Simulation summary

formula & symmetry & theory & Hill shear modulus [GPa] & VRH-averaged elastic modulus E [GPa] & elastic stiffness c11 [GPa] & elastic stiffness c12 [GPa] & elastic stiffness c13 [GPa] & elastic stiffness c33 [GPa] \\
\hline
Ba3CaSe4 & P4/mmm & PET-OMat-S (machine-learned potential) & 22.08 & 55.24 & 64.57 & 31.95 & 14.14 & 82.94 \\
CsMg4SbAs2 & P4/mmm & MACE-MPA-0+D3(BJ) (machine-learned potential) & 16.35 & 40.87 & 62.78 & 19.51 & 13.31 & 37.07 \\